Calculations on the V_{Ga}–S_{N} center in wurtzite GaN (charge +1, spin 3/2, about C3v symmetry, nucleus: Ga with 4 N at 1.93 to 1.94 Å, 1.94 Å from the atom with the most spin, mean of 3 alike) with r2SCAN on HSE06 geometries (remark: the ground state is unsure; the isotropic part lacks core polarization; in a test radical the isotropic part was over 25% off the all-electron value) yield a gallium-69 contact hyperfine constant of -35.0 MHz and an axial hyperfine coupling constant b of ⁶⁹Ga (with A∥ = a + 2b) of 1.27 MHz.